Computed values

MgCl2(10-14), ligand transfer Cl* + CH3COOH → CH3COO* + HCl, which hands CH3COO to a top Mg atom (originally bonded to 5 Cl), 1.56 nm² cell
functional: r2SCAN+rVV10
O-Mg distance at the transition state (a bond that the reaction forms): 1.97 Å
H-Cl distance at the transition state (a bond that the reaction forms): 1.30 Å
H-O distance at the transition state (a bond that the reaction breaks): 2.08 Å
Cl-Mg distance at the transition state (a bond that the reaction breaks): 2.79 Å
lower bound on the transition state's imaginary frequency: 125 cm-1